Calculated properties

Formula & Space group & System & Functional & Theoretical direct gap Eg,dir [eV] \\
\hline
ordered W0.5Mo0.5O3 & Pmma, no. 51 & +2% isotropic strain within the (100) plane & DFT-PBE & 0.172 \\